- Li2CdGeTe4 (I-42m): r2SCAN+rVV10 volume per atom 30.5 Å^3/atom
- orthorhombic La3Ni2Si3 (Cmcm): r²SCAN volume per atom 21.9 Å^3/atom